Calculated properties

* β-Si3N4, arsenic-for-nitrogen substitution, charge +1, spin 1/2, on the N site with 3 Si at a mean 1.73 Å, about C3h symmetry, nucleus: Si with 3 N at 1.70 to 1.71 Å and 1 As at 2.18 Å, 2.18 Å from the atom with the most spin, mean of 3 alike: HSE06 (remark: this charge is never the stable one) Voronoi spin population of the atom 0.012 electrons, spin-up minus spin-down s occupation in the atom's PAW sphere -0.002 electrons, atomic p spin population ρ_p (PAW sphere) -0.005 electrons, atomic d spin population ρ_d (PAW sphere) 0.005 electrons